{"formula": "OH/H-terminated Si0.5Ge0.5(100) (OH on Si and H on Ge of each dimer, alternating sides along the row)", "case": "O atom (in C2H4O2; bonded to H and C; accepting an H bond from O) of reacted acetic acid (inserted into a surface Ge-Si bond), coverage = 0.82/nm2", "xc": "HSE06 ΔSCF on r2SCAN+rVV10 geometries", "remark": "one random arrangement of the alloy; other products may be lower", "core-level O 1s binding energy (from the vacuum level of the adsorbate-free surface, calibrated to one measured line) [eV]": 537.57}
{"formula": "bare α-quartz SiO2(0001), closed by siloxane bridges", "case": "band of the antisymmetric C-H stretch of CH2 bonded to C and N (the higher in wavenumber of 2 such; one mode per cell) at the reacting site after the step Hf(NEtMe)4 → Hf(NEtMe)3* + NEtMe*, computational cell 1.4 nm² in area", "xc": "r2SCAN+rVV10", "remark": "such values missed their lab check in r2SCAN+rVV10; the product may have lower forms", "harmonic wavenumber [cm-1]": 3176, "anharmonic wavenumber (Morse estimate) [cm-1]": 3049, "harmonic wavenumber with D in place of H [cm-1]": 2358}
{"formula": "Al(N(CH3)2)2Cl adsorbed on Al-terminated RuAl(100)", "xc": "rev-vdW-DF2", "shortest bond from adsorbate Al to surface Ru [Å]": 2.59, "shortest bond from adsorbate Al to surface Al [Å]": 2.66, "shortest bond from adsorbate N to surface Al [Å]": 2.03, "Al-N bond length within the adsorbate [Å]": 1.98, "longest C-N bond length within the adsorbate [Å]": 1.48, "Al-Cl bond length within the adsorbate [Å]": 2.20}
{"formula": "Si(001)-(2×1):H at an in-plane strain of +3.0%", "case": "reaction Sn (second layer) + Si (top layer) → Sn (top layer) + Si (second layer) (direct exchange between the top two layers; the two bonded atoms swap places directly, with no adatom or vacancy to help), slab model with a 2.51 nm² lateral cell", "xc": "r2SCAN+rVV10", "remark": "not checked against measurements", "reaction energy [eV]": 0.16}
{"formula": "Al3Ni2", "sg": "P-3m1", "case": "0.2 atomic percent excess aluminum", "xc": "r2SCAN + transition-state theory with r2SCAN vibrations", "remark": "this method missed its lab check on diffusion in compounds; leaves out a mechanism that could be faster; a lower path may exist", "Arrhenius activation energy at 300 °C of the net-transport (not tracer) diffusivity of Al (in the basal plane) [eV]": 2.68, "log10 of the net-transport (not tracer) diffusivity of Al in cm²/s at 100 °C (in the basal plane)": -41.7, "log10 of the net-transport (not tracer) diffusivity of Al in cm²/s at 300 °C (in the basal plane)": -29.0, "log10 of the net-transport (not tracer) diffusivity of Al in cm²/s at 400 °C (in the basal plane)": -25.5, "prefactor of the net-transport (not tracer) diffusivity of Al (in the basal plane) [cm²/s]": 4e-06, "activation volume of the net-transport (not tracer) diffusivity of Al (in the basal plane) [atomic volumes]": 0.55}
{"formula": "outward hopping of O at the Si termination of CoSi2(111)", "case": "oxygen at 2.0 atoms per nm², moving from its lowest energy minimum at depths of 2.58 to 5.16 Å to its lowest at depths up to 2.58 Å", "xc": "RPBE + harmonic transition-state theory on rescaled rev-vdW-DF2 geometries and vibrations", "remark": "not checked against measurements; the thin clean slab is slightly more stable with its upper planes slid", "log10 of the rate constant in s⁻¹ (200 °C)": 3.6, "log10 of the rate constant in s⁻¹ (300 °C)": 5.2, "log10 of the rate constant in s⁻¹ (400 °C)": 6.4}
{"formula": "Al(acac)(CH3)2 adsorbed on Ru(10-11)", "case": "acac: acetylacetonate", "xc": "detailed balance with unit sticking on optB88-vdW//rev-vdW-DF2", "remark": "the same calculation in rev-vdW-DF2 missed its lab check on binding energies", "log10 of the desorption rate constant in s⁻¹ (200 °C)": -10.0, "log10 of the desorption rate constant in s⁻¹ (300 °C)": -4.5, "log10 of the desorption rate constant in s⁻¹ (400 °C)": -0.8}
{"formula": "gas-phase dissociative electron attachment e⁻ + NHtBu → NtBu⁻ + H", "case": "parent molecule: tert-butylaminyl radical", "xc": "CCSD(T)//ωB97X-D3(BJ)", "remark": "not checked against measurements", "thermochemical threshold energy at 0 K [eV]": 3.32}